When SrTeS3 (space group Pna21) is calculated with r2SCAN+rVV10, the max. phonon frequency is 372 cm⁻¹, the highest longitudinal-optic mode frequency at the Brillouin zone centre is 372 cm⁻¹, the mean phonon frequency is 166 cm⁻¹, the Debye temperature from the mean lattice vibrational frequency is 318 K, the maximum phonon gap is 59 cm⁻¹ and the zero-point energy is 30.8 meV atom⁻¹. We ran r²SCAN on Cs4Cu3F10 (space group C2) and found that its max. phonon frequency is 515 cm⁻¹, its highest longitudinal-optic mode frequency at the Brillouin zone centre is 515 cm⁻¹, its mean phonon frequency is 196 cm⁻¹, its Debye temperature from the mean lattice vibrational frequency is 376 K, its maximum phonon gap is 47 cm⁻¹ and its zero-point energy is 36.4 meV atom⁻¹. We ran r²SCAN on tetragonal Sr4F9 (space group I4/mmm) (remark: has imaginary modes; may be too low, without LO-TO splitting) and found that its max. phonon frequency is 356 cm⁻¹. When monoclinic FeAu2F8 (space group P21/c) is calculated with r2SCAN+U (remark: has imaginary modes; may be too low, without LO-TO splitting), the max. phonon frequency is 566 cm⁻¹. When rhombohedral MnSnTe2 (space group R-3m) is calculated with r2SCAN+rVV10 (remark: may be too low, without LO-TO splitting), the max. phonon frequency is 164 cm⁻¹. We ran r2SCAN+rVV10 on CaSnSe3 (space group R-3) and found that its max. phonon frequency is 246 cm⁻¹, its highest longitudinal-optic mode frequency at the Brillouin zone centre is 246 cm⁻¹, its mean phonon frequency is 139 cm⁻¹, its Debye temperature from the mean lattice vibrational frequency is 266 K, its maximum phonon gap is 0 cm⁻¹ and its zero-point energy is 25.8 meV atom⁻¹. We ran r²SCAN on tetragonal SmBi2O4Cl (space group P4/mmm) and found that its max. phonon frequency is 575 cm⁻¹, its mean phonon frequency is 255 cm⁻¹, its Debye temperature from the mean lattice vibrational frequency is 488 K, its maximum phonon gap is 0 cm⁻¹, its zero-point energy is 47.3 meV atom⁻¹ and its constant-volume specific heat (Cv, 298 K) is 0.256 J/g·K. We ran r²SCAN on monoclinic ZrTiO4 (space group P2/c) and found that its max. phonon frequency is 850 cm⁻¹, its highest longitudinal-optic mode frequency at the Brillouin zone centre is 827 cm⁻¹, its mean phonon frequency is 393 cm⁻¹, its Debye temperature from the mean lattice vibrational frequency is 754 K, its maximum phonon gap is 0 cm⁻¹ and its zero-point energy is 73.1 meV atom⁻¹. We ran r²SCAN on monoclinic AgPO3 (space group P21/c) and found that its max. phonon frequency is 1255 cm⁻¹, its highest longitudinal-optic mode frequency at the Brillouin zone centre is 1253 cm⁻¹, its mean phonon frequency is 444 cm⁻¹, its Debye temperature from the mean lattice vibrational frequency is 852 K, its maximum phonon gap is 113 cm⁻¹ and its zero-point energy is 82.6 meV atom⁻¹. We ran r²SCAN on orthorhombic Ba2SrF6 (space group Immm) and found that its max. phonon frequency is 357 cm⁻¹, its highest longitudinal-optic mode frequency at the Brillouin zone centre is 357 cm⁻¹, its mean phonon frequency is 192 cm⁻¹, its Debye temperature from the mean lattice vibrational frequency is 367 K, its maximum phonon gap is 25 cm⁻¹ and its zero-point energy is 35.6 meV atom⁻¹. We ran r²SCAN on trigonal Y2O2Se (space group P-3m1) and found that its max. phonon frequency is 572 cm⁻¹, its highest longitudinal-optic mode frequency at the Brillouin zone centre is 571 cm⁻¹, its mean phonon frequency is 264 cm⁻¹, its Debye temperature from the mean lattice vibrational frequency is 506 K, its maximum phonon gap is 19 cm⁻¹ and its zero-point energy is 49.0 meV atom⁻¹. When hexagonal SmRhSn (space group P-62m) is calculated with r²SCAN, the max. phonon frequency is 193 cm⁻¹, the mean phonon frequency is 112 cm⁻¹, the Debye temperature from the mean lattice vibrational frequency is 216 K, the maximum phonon gap is 11 cm⁻¹, the zero-point energy is 20.9 meV atom⁻¹ and the constant-volume specific heat (Cv, 298 K) is 0.196 J/g·K.